{"formula": "monoclinic Li5AsO", "sg": "No. 11", "xc": "a learned potential, on a structure that the potential relaxed and DFT didn't", "volume after relaxation with a machine-learning interatomic potential instead of DFT [Å³/atom]": 12.11, "E_f (MLIP energy and geometry, not DFT-relaxed) [eV atom⁻¹]": -1.337, "MLP-predicted formation energy with respect to competing phases for a structure relaxed by the MLP only, without DFT [meV per atom]": 33}
{"formula": "rhombohedral ordered MgAl2Se3.5S0.5", "sg": "No. 160", "xc": "r2SCAN", "bulk elastic modulus [GPa]": 27}